{"compound": "LaAu2Zn3", "space_group": "P6/mmm, No. 191", "method": "DFT-PBEsol", "ΔHf [eV atom⁻¹]": -0.51}
{"compound": "In3PSb2", "space_group": "P3m1", "method": "DFT (LDA)", "ΔHf [eV atom⁻¹]": -0.07}
{"compound": "VTa4NbC6", "space_group": "P3m1, No. 156", "method": "DFT-PBEsol", "ΔHf [eV atom⁻¹]": -0.63}
{"compound": "A15 Nb3Pt", "space_group": "Pm-3n", "method": "RPA@r2SCAN", "ΔHf [eV atom⁻¹]": -0.43}